DFT results

tetragonal Ta2Co2GaSb (tantalum cobalt gallium antimonide) [I-42d, tetragonal], (112) surface, nonmagnetic calculation / r²SCAN+rVV10 (remark: may be polar) / surface energy γ: 2.54 J m⁻²